Simulation summary

WK2Br6 in Fm-3m
functional: DFT-PBE
calculated energy gap: 0.00 eV